AgInSiSe4 (I-4), at 300 K by r2SCAN+rVV10 => lattice thermal conductivity (a) 2.1 W/(m K), lattice thermal conductivity (b) 2.1 W/(m K), lattice thermal conductivity (c) 1.9 W/(m K)
Ca2ZnAsP (Cmc21), at 600 K by r2SCAN => lattice thermal conductivity 1.5 W/(m K), isotopically pure lattice thermal conductivity 1.5 W/(m K), lattice thermal conductivity in 100 nm grains 1.3 W/(m K), lattice thermal diffusivity 0.84 mm²/s, isochoric heat capacity 1.78 MJ/(m³ K), heat capacity weighted anharmonic linewidth percent of frequency 3.5
sodalite-type Cd₄Al₆O₁₂Te, 300 K by r2SCAN => lattice thermal conductivity 5.9 W/(m K), isotopically pure lattice thermal conductivity 6.6 W/(m K), lattice thermal conductivity in 100 nm grains 3.0 W/(m K), lattice thermal diffusivity 3.1 mm²/s, isochoric heat capacity 1.89 MJ/(m³ K), heat capacity weighted anharmonic linewidth percent of frequency 1.3
SrCuSb (P6₃/mmc, no. 194), 600 K by r2SCAN+rVV10 => lattice thermal conductivity (a) 2.8 W/(m K), lattice thermal conductivity (b) 2.8 W/(m K), lattice thermal conductivity (c) 1.6 W/(m K)